First-principles data

compound  case  theory  remark  result
OH-terminated α-cristobalite SiO₂(101) with 4.9 OH nm⁻² as single silanols  reaction O-BCl2* + H2 → O-BHCl* + HCl (co-reactant's ligand exchange; following O-H* + BCl3 → O-BCl2* + HCl; the grafted B is bonded to one O of the surface), simulation cell of area 1.63 nm²  HSE06-D3(BJ)//r2SCAN+rVV10 with a ωB97M-V cluster correction  not checked against measurements  E(pre-reaction complex) − E(surface) − E(gas-phase reactant) -0.09 eV; E_rxn (non-interacting reactants to non-interacting products) 0.61 eV; net energy change for adsorption plus surface reaction, starting from separated reactants and excluding product desorption 0.17 eV; E_des of the gas-phase product 0.44 eV
otherwise H-covered Ge(001)-2×1  reaction SiHCl3(g) → SiHCl2* + Cl* (dissociative adsorption; SiHCl2 goes to the Ge atom and Cl to the Sn atom) at the two atoms of one dimer (bare Ge and bare Sn), 2.56 nm² cell  r2SCAN+rVV10  not checked against measurements  adsorption energy before reaction, E(adsorbed) − E(separated) -0.44 eV; reaction energy with the separated reactants as the zero of energy, to the product -1.50 eV
H-terminated Si(100)-(2×1) (one H per dimer atom)  etch step (*Si)2(*SiH)SiBr + HBr(g) → (*Si)(*SiH)SiBr2 + *SiH (HBr breaking the Si-Si back bond), in-plane cell area of 1.18 nm²  RPBE//r2SCAN+rVV10  not checked against measurements  E_ads = E(surface + reactant) − E(surface) − E(reactant) 0.02 eV; product energy minus the sum of the isolated reactant energies 0.51 eV
MgCl₂(10-14) facet  ligand transfer Cl* + BBr3 → Br* + BClBr2, which hands Br to a top Mg atom (originally bonded to 5 Cl), cell area 1.56 nm²  HSE06-D3(BJ)//r2SCAN+rVV10  not checked against measurements  E_ads of the reactant prior to reaction (more negative = stronger binding) -0.84 eV; energy of the separated products relative to the separated reactants -0.17 eV; energy change from the separated reactants to the products as adsorbed, desorption not included -0.63 eV; desorption energy of the volatile product 0.46 eV
bare rutile SnO₂(110) slab  etch step Br2(g) → Br (on 1 O) + Br (on 1 Sn) (Br2 breaking its Br-Br bond), in-plane cell area of 1.29 nm²  r2SCAN+rVV10  not checked against measurements; sensitive to the slab's thickness  E_ads = E(surface + reactant) − E(surface) − E(reactant) -1.10 eV; product energy minus the sum of the isolated reactant energies -1.25 eV
otherwise H-covered diamond(110)  reaction BH3(g) → BH2* + H* (dissociative adsorption) at two bonded surface atoms (bare C and bare C), 1.07 nm² cell  rev-vdW-DF2//r2SCAN+rVV10  not checked against measurements  adsorption energy before reaction, E(adsorbed) − E(separated) -1.48 eV; reaction energy with the separated reactants as the zero of energy, to the product -3.00 eV
amorphous Si3N4 with 4.3 F and 4.3 NH per nm²  etch step (*N)3SiF + H(g) → (*N)2SiF• + *NH (H• breaking the Si-N back bond, from the N side), at a site with one Si that starts bonded to F at 1.58, N at 1.73, N at 1.77 and N at 1.80 Å, whose 1.73 Å bond breaks, 1.16 nm² cell  rev-vdW-DF2//r2SCAN+rVV10  not checked against measurements; one patch of a glass that a learned potential made; one site of one small amorphous model; the surface is metastable, as it has a lower form  E_ads = E(surface + reactant) − E(surface) − E(reactant) -0.28 eV; product energy relative to the separated reactants at the best site found -1.09 eV
otherwise H-covered 4H-SiC(0001) with bilayer steps  reaction H(g) + CH3* → CH4(g) (abstraction by a radical) at a surface C atom at a step's edge, a neighbouring C bears H, 2.62 nm² cell  r2SCAN+rVV10  not checked against measurements  adsorption energy before reaction, E(adsorbed) − E(separated) -0.10 eV; E_rxn with the gaseous product still adsorbed, relative to the separated reactants -1.62 eV; desorption energy of the gas-phase product 0.13 eV
hydroxylated α-Al₂O₃(0001) surface bearing 15.3 bridging OH per nm²  reaction O-AlMeCl* + N2O → O-AlCl(OMe)* + N2 (oxidant's insertion; following O-H* + AlMe2Cl → O-AlMeCl* + CH4; the grafted Al is bonded to one O and two OH of the surface), simulation cell of area 1.37 nm²  rev-vdW-DF2//r2SCAN+rVV10  not checked against measurements  E(pre-reaction complex) − E(surface) − E(gas-phase reactant) -0.32 eV; E_rxn (non-interacting reactants to non-interacting products) -3.31 eV; net energy change for adsorption plus surface reaction, starting from separated reactants and excluding product desorption -3.47 eV; E_des of the gas-phase product 0.16 eV
uncovered Ge(100)-p(2×2) with buckled surface dimers  reaction MeOH → OMe* + H* (dissociative adsorption), surface supercell of 1.28 nm²  HSE06-D3(BJ)//r2SCAN+rVV10  not checked against measurements  adsorption energy before reaction, E(adsorbed) − E(separated) -0.81 eV; reaction energy with the separated reactants as the zero of energy, to the product -1.09 eV; energy of the product at the best site found, relative to the separated reactants -1.31 eV
Si0.5Ge0.5(100), with OH on each dimer's Si and H on its Ge, on alternate sides of the row  etch step (*GeH)(*Si)2Si(OH) + HBr(g) → (*GeH)(*Si)SiBr(OH) + *SiH (HBr breaking the Si-Si back bond), at a site where one Si atom starts bonded to O at 1.66, Si at 2.35, Si at 2.37, Ge at 2.47 Å, 1.22 nm² cell  r2SCAN+rVV10  not checked against measurements; one random arrangement of the alloy  E_ads of the reactant prior to reaction (more negative = stronger binding) -0.45 eV; lowest reaction energy found among the sites, separated reactants to product -0.70 eV
H-covered InN(000-1)  reaction GeH4(g) + H* → GeH3* + H2(g) (exchange with a surface group; the molecule's H atom bonds to the surface group's H atom, and the rest of the molecule stays on the surface) at a surface N atom, H on three top atoms in four, 1.30 nm² cell  HSE06-D3(BJ)//r2SCAN+rVV10  not checked against measurements  adsorption energy before reaction, E(adsorbed) − E(separated) -0.43 eV; reaction energy with both reactants and products at infinite separation 0.12 eV; E_rxn with the gaseous product still adsorbed, relative to the separated reactants -0.01 eV; desorption energy of the gas-phase product 0.13 eV
otherwise clean GaP(110)  reaction AsH2C(CH3)3(g) + Cl* → AsHC(CH3)3* + HCl(g) (exchange with a surface group; the molecule's H atom bonds to the surface group's Cl atom, and the rest of the molecule stays on the surface) at a surface Ga atom, a neighbouring P bears H, 1.25 nm² cell  HSE06-D3(BJ)//r2SCAN+rVV10  not checked against measurements  E(pre-reaction complex) − E(surface) − E(gas-phase reactant) -1.36 eV; E_rxn (non-interacting reactants to non-interacting products) 0.59 eV
hydroxylated cubic bixbyite In₂O₃(111) with 3.4 bridging OH groups per nm²  reaction O-InMe2* + OH → O-InMe(OH)* + Me (ligand's substitution by a radical; following O-H* + InMe3 → O-InMe2* + CH4; the grafted In is bonded to one O and one OH of the surface), surface supercell of 1.78 nm²  RPBE//r2SCAN+rVV10  not checked against measurements; the surface has already gained unpaired spins  adsorption energy before reaction, E(adsorbed) − E(separated) -1.10 eV
bare MgO(100)  ligand transfer O* + COF2 → O-COF* + F*, which hands F to a top Mg atom (originally bonded to 5 O), 1.41 nm² cell  ωB97M-V//r2SCAN+rVV10  not checked against measurements  E_ads of the reactant prior to reaction (more negative = stronger binding) -1.40 eV; reaction energy with the separated reactants as the zero of energy -0.75 eV
unpassivated clean GaAs(110) surface  reaction Mg(C5H5)2(g) → MgC5H5* + C5H5* (dissociative adsorption; MgC5H5 goes to the Ga atom and C5H5 to the As atom) at two top atoms that face each other across a trough (bare Ga and bare As), surface supercell of 1.35 nm²  RPBE//r2SCAN+rVV10  not checked against measurements  adsorption energy before reaction, E(adsorbed) − E(separated) 0.43 eV; reaction energy with the separated reactants as the zero of energy, to the product 1.99 eV
LaF₃(0001) facet  ligand transfer F* + B(NMe2)3 → NMe2* + BF(NMe2)2, which hands NMe2 to a top La atom (originally bonded to 9 F), cell area 1.33 nm²  rev-vdW-DF2//r2SCAN+rVV10  not checked against measurements  E_ads of the reactant prior to reaction (more negative = stronger binding) -0.64 eV
sixfold-coordinated site on ScF₃(100)  ligand transfer F* + Si(CH3)4 → CH3* + SiF(CH3)3, which hands CH3 to a top Sc atom (originally bonded to 6 F), cell area 1.62 nm²  RPBE//r2SCAN+rVV10  not checked against measurements  E_ads of the reactant prior to reaction (more negative = stronger binding) -0.09 eV; energy of the separated products relative to the separated reactants 1.43 eV; energy change from the separated reactants to the products as adsorbed, desorption not included 1.63 eV; desorption energy of the volatile product -0.21 eV; overall reaction energy for the lowest-energy surface structure found, separated reactants to separated products 1.04 eV
hydroxylated monoclinic HfO₂(-111) surface with terminal and bridging OH densities of 2.3 and 2.3 nm⁻², respectively  reaction Co(CO)3(NO) → Co(CO)2(NO)* + CO (neutral ligand's displacement), surface supercell of 1.31 nm²  ωB97M-V//r2SCAN+rVV10  not checked against measurements; a more strongly bound state lies off this path; its electronic state is in doubt  adsorption energy before reaction, E(adsorbed) − E(separated) -0.81 eV
LaCl₃(10-10) facet  ligand transfer Cl* + Al(CH3)3 → CH3* + AlCl(CH3)2, which hands CH3 to a top La atom (originally bonded to 8 Cl), cell area 1.96 nm²  r2SCAN+rVV10  not checked against measurements  E_ads of the reactant prior to reaction (more negative = stronger binding) -1.00 eV; energy of the separated products relative to the separated reactants 1.00 eV; energy change from the separated reactants to the products as adsorbed, desorption not included 0.38 eV; desorption energy of the volatile product 0.62 eV
non-crystalline InGaZnO₄ with an adsorbate-free surface  reaction TiCl4 → TiCl3* + Cl* (dissociative adsorption), simulation cell of area 1.16 nm²  HSE06-D3(BJ)//r2SCAN+rVV10  not checked against measurements; one patch of a glass that a learned potential made  E(pre-reaction complex) − E(surface) − E(gas-phase reactant) -3.29 eV; E_rxn of the product vs. separated reactants -3.26 eV; reaction energy referenced to the separated reactants, for the most favourable site found -3.42 eV
Ag(111) surface, no adsorbates or surface termination groups  reaction NH3 → NH2* + H* (dissociative adsorption), surface supercell of 1.15 nm²  rev-vdW-DF2//r2SCAN+rVV10  not checked against measurements  adsorption energy before reaction, E(adsorbed) − E(separated) -0.49 eV; reaction energy with the separated reactants as the zero of energy, to the product 0.99 eV; energy of the product at the best site found, relative to the separated reactants 0.86 eV
clean (001) surface of anatase TiO₂  etch step CHF3(g) → CF2 (near the surface, with no covalent bond to it) + F (on 1 Ti) + H (on 1 O), with the surface's Ti-O parted (CHF3 breaking its C-F bond), cell area 1.28 nm²  HSE06-D3(BJ)//r2SCAN+rVV10  not checked against measurements; the surface is metastable, as it has a lower form  E_ads of the reactant prior to reaction (more negative = stronger binding) -0.56 eV; reaction energy with the separated reactants as the zero of energy -0.06 eV
amorphous Si₂N₂O with surface concentrations [NH₂] = 1.7 nm⁻², [OH] = 3.4 nm⁻² and [NH] = 3.4 nm⁻²  etch step (*NH)2(*O)SiF + H2O(g) → (*NH)2SiF(OH) + *OH (H2O breaking the Si-O back bond), initial-state bond distances at the Si site: 1.59 Å to F, 1.64 Å to O, 1.69 and 1.71 Å to N, with the 1.64 Å bond breaking, surface cell of 1.18 nm²  rev-vdW-DF2//r2SCAN+rVV10  not checked against measurements; one patch of a glass that a learned potential made; one site of one small amorphous model; the surface is metastable, as it has a lower form  E_ads = E(surface + reactant) − E(surface) − E(reactant) -0.50 eV